HSE06 hybrid DFT run on Hf0.75Zr0.25O2:Ba (Pca2₁, 6.25% cation-site substitution, 3.12% of O sites vacant for charge balance), stress-free, one quasi-random Hf23Zr7Ba2O62 cell (remark: not checked against measurements) finished: ε∞ (mean) = 4.42
r²SCAN+rVV10 run on P42/nmc HfO2 containing 6.25 cation% Y, 3.12 cation% Ce and compensating vacancies on 1.56% of O sites, stress-free, one quasi-random Hf29Y2CeO63 cell (remark: not checked against measurements; the tetragonal cell is distorted, and is tetragonal only on average) finished: ε∞ (mean) = 4.77
r²SCAN+rVV10 run on Hf0.25Zr0.75O2:La (Pca2₁, 12.5% cation-site substitution, 3.12% of O sites vacant for charge balance), stress-free, one quasi-random Zr21Hf7La4O62 cell (remark: not checked against measurements; the polar phase is strongly distorted) finished: ε∞ (mean) = 4.88
DFT-LDA run on HfO2:Sr,W (3.12 and 3.12 cat%, respectively) in the monoclinic P21/c phase, stress-free, one quasi-random Hf30SrWO64 cell (remark: not checked against measurements) finished: ε∞ (mean) = 5.07
DFT-LDA run on Ho-doped tetragonal (P42/nmc) ZrO2 with Ho on 12.5% of cation sites and compensating vacancies on 3.12% of O sites, stress-free, one quasi-random Zr28Ho4O62 cell (remark: not checked against measurements) finished: ε∞ (mean) = 5.42
DFT (PBEsol) run on Y-doped tetragonal (P42/nmc) ZrO2 with Y on 12.5% of cation sites and compensating vacancies on 3.12% of O sites, clamped to the polar phase's (001) plane at -2% biaxial strain, in its own lowest orientation, one quasi-random Zr28Y4O62 cell (remark: not checked against measurements) finished: ε∞ (mean) = 5.41
HSE06 hybrid DFT run on tetragonal HfO2 in P42/nmc with Sr at 3.12% of the cation sites, compensating O vacancies at 1.56% and non-compensating O vacancies at 3.12% of the O sites, stress-free, one quasi-random Hf31SrO61 cell (remark: not checked against measurements; the tetragonal cell is distorted, and is tetragonal only on average) finished: ε∞ (mean) = 4.69
r²SCAN+rVV10 run on tetragonal P42/nmc Hf0.5Zr0.5O2 with Ga and P substituting 9.38% and 9.38% of the cations, respectively, stress-free, one quasi-random Hf13Zr13Ga3P3O64 cell (remark: not checked against measurements; the tetragonal cell is distorted, and is tetragonal only on average) finished: ε∞ (mean) = 4.64
DFT (PBEsol) run on Hf0.5Zr0.5O2:Ho (Pca2₁, 12.5% cation-site substitution, 3.12% of O sites vacant for charge balance), stress-free, one quasi-random Hf14Zr14Ho4O62 cell (remark: not checked against measurements) finished: ε∞ (mean) = 5.15
DFT (PBEsol) run on tetragonal P42/nmc ZrO2 with Sr and Ta substituting 6.25% and 12.5% of the cations, respectively, stress-free, one quasi-random Zr26Ta4Sr2O64 cell (remark: not checked against measurements; the tetragonal cell is distorted, and is tetragonal only on average; the atoms moved further after the cell was relaxed, which leaves some stress) finished: ε∞ (mean) = 5.43
DFT (PBEsol) run on yttrium and gadolinium co-doped monoclinic ZrO2 (P21/c) on 3.12% and 3.12% of cation sites respectively, with 1.56% of O sites vacant for charge compensation, stress-free, one quasi-random Zr30YGdO63 cell (remark: not checked against measurements) finished: ε∞ (mean) = 5.20
DFT (PBEsol) run on ZrO2 (tetragonal, P42/nmc) with 1.56% of the anions replaced by S, stress-free, Zr32O63S cell (remark: not checked against measurements; the tetragonal cell is distorted, and is tetragonal only on average; the atoms moved further after the cell was relaxed, which leaves some stress) finished: ε∞ (mean) = 5.61
r²SCAN+rVV10 run on m-phase Hf0.75Zr0.25O2 (P21/c) with a germanium content of 3.12% of all cations, stress-free, one quasi-random Hf23Zr8GeO64 cell (remark: not checked against measurements) finished: ε∞ (mean) = 4.65
r²SCAN+rVV10 run on monoclinic (P21/c) HfO2 with Al on 12.5% of the cation sites and W on 6.25% of the cation sites, stress-free, one quasi-random Hf26Al4W2O64 cell (remark: not checked against measurements) finished: ε∞ (mean) = 4.56
HSE06 hybrid DFT run on polar orthorhombic Hf0.5Zr0.5O2 whose cation sites are 3.12% Ga and 3.12% Sc, with 1.56% of the O sites vacant to compensate, stress-free, one quasi-random Hf15Zr15GaScO63 cell (remark: not checked against measurements) finished: ε∞ (mean) = 4.50
DFT (PBEsol) run on P42/nmc Hf0.5Zr0.5O2 containing 12.5 cation% La, 6.25 cation% Ti and compensating vacancies on 3.12% of O sites, stress-free, one quasi-random Hf13Zr13La4Ti2O62 cell (remark: not checked against measurements; the tetragonal cell is distorted, and is tetragonal only on average) finished: ε∞ (mean) = 5.34